{"formula": "Ni3Zn2", "sg": "R-3m, No. 166", "xc": "DFT-r2SCAN", "ρλ figure of merit along the worst transport axis [×10⁻¹⁶ Ω m²]": 8.36}
{"formula": "Sc6PdSi2", "sg": "P-62m, No. 189", "xc": "DFT-r2SCAN", "ρλ figure of merit along the worst transport axis [×10⁻¹⁶ Ω m²]": 75.5, "current spin polarisation P [%]": 20}
{"formula": "Ru2Zn6Ga", "sg": "C2/m", "xc": "DFT-r2SCAN", "ρλ figure of merit along the worst transport axis [×10⁻¹⁶ Ω m²]": 44.0}
{"formula": "Mg2In9Bi", "sg": "P4/mmm, No. 123", "xc": "DFT-r2SCAN", "ρλ figure of merit along the worst transport axis [×10⁻¹⁶ Ω m²]": 13.6}
{"formula": "MoRh2B4", "sg": "Immm", "xc": "DFT-r2SCAN", "ρλ figure of merit along the worst transport axis [×10⁻¹⁶ Ω m²]": 23.2}
{"formula": "LaNiSi", "sg": "I41md, No. 109", "xc": "DFT-r2SCAN", "ρλ figure of merit along the worst transport axis [×10⁻¹⁶ Ω m²]": 33.2}
{"formula": "ZnGa2Sn2", "sg": "P4/mbm, No. 127", "xc": "DFT-r2SCAN", "ρλ figure of merit along the worst transport axis [×10⁻¹⁶ Ω m²]": 12.0}
{"formula": "TiV4Mo", "sg": "P21/m, No. 11", "xc": "DFT-r2SCAN", "ρλ figure of merit along the worst transport axis [×10⁻¹⁶ Ω m²]": 26.7}